First-principles data

We ran hybrid DFT (HSE06) on trigonal InGaP2 [P3m1] and found that its calculated bandgap is 1.53 eV. As measured, Ga0.5In0.5P (alloy, F-43m) has a band gap of 1.9 eV (298 K, direct, random alloy (disordered Ga/In)). When hexagonal Zr3Si3N8 [P-6] (at the lattice parameters of Ge3Si3N8) is calculated with hybrid DFT (HSE06), the calculated lowest direct bandgap is 2.020 eV.